Within r2SCAN, the (10-1) surface of Sr2NbN3 [C2/c] (ending in SrNb over N) is found to have an out-of-plane displacement of outer strontium atoms (positive away from the slab centre) of -0.65 angstrom and an out-of-plane displacement of outer niobium atoms (positive away from the slab centre) of 0.00 angstrom.
The (20-1) surface plane of MgBi2O4 [C2/m] (Bi termination above O) was studied in r2SCAN, where its out-of-plane displacement of outer bismuth atoms (positive away from the slab centre) equals -0.18 angstrom.
Within r2SCAN+rVV10, the (11-1) surface plane of CrBa5N5 [C2/m] (N termination above 2 Ba) is found to have an out-of-plane displacement of outer nitrogen atoms (positive away from the slab centre) of -0.39 angstrom.
The (101) surface plane of CoSr2Ge2O7 [P-421m] (O (out of GeO) termination above Sr, O, O, Ge (out of GeO) and O) was studied in r2SCAN+U, where its out-of-plane displacement of outer oxygen atoms (positive away from the slab centre) equals -0.03 angstrom.